Simulation summary

crystal; symmetry; case; theory; remark; result
rhombohedral LAO; R-3c; Co_{i} migration, path: the lowest for long-range travel, charge 0; DFT (r2SCAN); "rough, as the host's stress is far from linear; a rival form or path lies close; the supercell may bias an open shell's anisotropy; depends on the cell's size; not checked against measurements"; "migration barrier at a hydrostatic volume change of -1.5% 1.566 eV; migration barrier at a hydrostatic volume change of +1.5% 1.363 eV"
silver (Ag); -; vacancy-assisted diffusion of substitutional gallium on silver sites, path: the lowest for long-range travel; DFT (PBEsol); this method missed its lab check; "migration barrier at a hydrostatic volume change of -1.5% 0.621 eV; migration barrier at a hydrostatic volume change of +1.5% 0.571 eV; migration barrier at -2% biaxial strain in the (111) plane in the most favourable orientation 0.593 eV; migration barrier at +2% biaxial strain in the (111) plane in the most favourable orientation 0.539 eV; migration barrier at -1% strain under uniaxial stress along [100] in the most favourable orientation 0.579 eV; migration barrier at +1% strain under uniaxial stress along [100] in the most favourable orientation 0.550 eV"
hexagonal lanthana; P-3m1; Co_{i} migration, path: the lowest for long-range travel within one plane, charge +1; DFT (r2SCAN); "the supercell may bias an open shell's anisotropy; not checked against measurements"; "migration barrier at a hydrostatic volume change of -1.5% 1.123 eV; migration barrier at a hydrostatic volume change of +1.5% 0.819 eV; migration barrier at -2% biaxial strain in the (001) plane 1.092 eV; migration barrier at +2% biaxial strain in the (001) plane 0.797 eV; migration barrier at -1% strain under uniaxial stress along [100] in the most favourable orientation 0.931 eV; migration barrier at +1% strain under uniaxial stress along [100] in the most favourable orientation 0.921 eV"
c-boron nitride; -; Au_{i} migration, path: the lowest for long-range travel, charge -1; DFT (r2SCAN); "a rival form or path lies close; not checked against measurements"; "migration barrier at a hydrostatic volume change of -1.5% 5.624 eV; migration barrier at a hydrostatic volume change of +1.5% 5.420 eV; migration barrier at -2% biaxial strain in the (001) plane in the most favourable orientation 6.067 eV; migration barrier at +2% biaxial strain in the (001) plane in the most favourable orientation 5.367 eV; migration barrier at -1% strain under uniaxial stress along [110] in the most favourable orientation 5.659 eV; migration barrier at +1% strain under uniaxial stress along [110] in the most favourable orientation 5.452 eV"
gallium arsenide (GaAs); -; Mo_{i} migration, path: the lowest for long-range travel, charge +2; DFT (r2SCAN); "a change of spin could lower the barrier; this method missed its lab check"; "migration barrier at a hydrostatic volume change of -1.5% 1.548 eV; migration barrier at a hydrostatic volume change of +1.5% 1.342 eV; migration barrier at -2% biaxial strain in the (001) plane in the most favourable orientation 1.566 eV; migration barrier at +2% biaxial strain in the (001) plane in the most favourable orientation 1.289 eV; migration barrier at -1% strain under uniaxial stress along [110] in the most favourable orientation 1.465 eV; migration barrier at +1% strain under uniaxial stress along [110] in the most favourable orientation 1.395 eV"
cassiterite (tin dioxide); -; Ag_{i} migration, path: the lowest for long-range travel along one line, charge +2; DFT (r2SCAN); "the supercell may bias an open shell's anisotropy; not checked against measurements"; "migration barrier at a hydrostatic volume change of -1.5% 0.367 eV; migration barrier at a hydrostatic volume change of +1.5% 0.387 eV; migration barrier at -2% biaxial strain in the (001) plane 0.383 eV; migration barrier at +2% biaxial strain in the (001) plane 0.367 eV; migration barrier at -1% strain under uniaxial stress along [100] in the most favourable orientation 0.403 eV; migration barrier at +1% strain under uniaxial stress along [100] in the most favourable orientation 0.402 eV"
magnesium oxide (MgO); -; S_{i} migration, path: the lowest for long-range travel within one plane, charge +2; DFT (r2SCAN); "a rival form or path lies close; not checked against measurements"; "migration barrier at a hydrostatic volume change of -1.5% 0.303 eV; migration barrier at a hydrostatic volume change of +1.5% 0.373 eV; migration barrier at -2% biaxial strain in the (001) plane in the most favourable orientation 0.272 eV; migration barrier at +2% biaxial strain in the (001) plane in the most favourable orientation 0.349 eV; migration barrier at -1% strain under uniaxial stress along [110] in the most favourable orientation 0.336 eV; migration barrier at +1% strain under uniaxial stress along [110] in the most favourable orientation 0.304 eV"
B1 tantalum carbide; -; vacancy-assisted diffusion of substitutional zirconium on tantalum sites, path: the lowest for long-range travel; DFT (PBEsol); "a rival form or path lies close; not checked against measurements"; "migration barrier at a hydrostatic volume change of -1.5% 5.862 eV; migration barrier at a hydrostatic volume change of +1.5% 5.395 eV; migration barrier at -2% biaxial strain in the (001) plane in the most favourable orientation 5.803 eV; migration barrier at +2% biaxial strain in the (001) plane in the most favourable orientation 4.694 eV; migration barrier at -1% strain under uniaxial stress along [100] in the most favourable orientation 5.541 eV; migration barrier at +1% strain under uniaxial stress along [100] in the most favourable orientation 5.421 eV"